We ran rev-vdW-DF2 on the band of the scissor of CH2 bonded to C and N (mixed with the antisymmetric deformation of CH3 bonded to C; the higher in wavenumber of 2 such; one mode per cell) at the reacting site before the step O-H* + (O)2Hf(NEtMe)2* → (O)3Hf(NEtMe)* + HNEtMe (earlier: Hf(NEtMe)4 binds at O-H and loses NEtMe as HNEtMe, then the grafted group loses NEtMe as HNEtMe to another O-H) on amorphous SiO2 with 4.1 OH per nm² (1.5 nm² cell) (remark: such values missed their lab check in r2SCAN+rVV10; one small patch, and a learned potential made the glass) and found that its ν̃_harm is 1461 cm-1.